Relaxed structures from a DFT study of the reaction AlCl3* → AlCl2* + Cl* on Al/Sc-terminated Al3Sc(111) precovered with 5.2 I per nm²

They can include metastable forms and reference structures, such as a clean host or a free molecule. Learned potentials proposed many of the starting structures, and made any amorphous part.

A slab (Al48I6Sc16), relaxed in rev-vdW-DF2 with the first 32 atoms held:
70
Lattice="11.5808 0 0 -5.7904 10.0292 0 0 0 25" pbc="T T F"
Sc 0 0 6
Al 2.895 0 6
Sc 5.79 0 6
Al 8.686 0 6
Al -1.448 2.507 6
Al 1.448 2.507 6
Al 4.343 2.507 6
Al 7.238 2.507 6
Sc -2.895 5.015 6
Al 0 5.015 6
Sc 2.895 5.015 6
Al 5.79 5.015 6
Al -4.343 7.522 6
Al -1.448 7.522 6
Al 1.448 7.522 6
Al 4.343 7.522 6
Al 1.448 0.836 8.364
Al 4.343 0.836 8.364
Al 7.238 0.836 8.364
Al 10.133 0.836 8.364
Sc 0 3.343 8.364
Al 2.895 3.343 8.364
Sc 5.79 3.343 8.364
Al 8.686 3.343 8.364
Al -1.448 5.85 8.364
Al 1.448 5.85 8.364
Al 4.343 5.85 8.364
Al 7.238 5.85 8.364
Sc -2.895 8.358 8.364
Al 0 8.358 8.364
Sc 2.895 8.358 8.364
Al 5.79 8.358 8.364
Al -0.01 1.66 10.733
Al 5.775 1.706 10.711
Al 1.436 4.168 10.7
Al 4.342 4.162 10.727
Al 2.875 6.673 10.698
Al -4.36 9.198 10.726
Al -1.476 9.185 10.674
Al 1.441 9.177 10.678
Sc 2.884 1.664 10.807
Sc 8.672 1.663 10.789
Al -1.477 4.178 10.802
Al 7.238 4.178 10.815
Al -2.909 6.672 10.809
Sc -0.018 6.679 10.768
Sc 5.779 6.683 10.783
Al 4.306 9.178 10.816
Sc -0.022 10.022 12.94
Al -1.378 2.516 13.105
Al 1.393 2.565 13.149
Al 5.732 4.939 13.144
Al 0.032 4.952 13.122
Sc 2.877 4.999 13.109
Al 4.264 7.479 13.104
Al -4.298 7.599 13.095
Al 1.461 7.571 13.073
Sc -0.003 0.005 13.171
Al 7.121 2.447 13.216
Al 4.389 2.483 13.184
Al -1.459 7.624 13.164
Al -2.834 9.967 13.211
Al 2.772 10.003 13.155
Sc 8.682 5.017 13.363
I 6.82 6.148 15.515
I -0.983 6.165 15.545
I 4.144 9.1 15.491
I 1.679 0.925 15.554
I 8.675 2.876 15.572
I 2.967 4.851 15.856
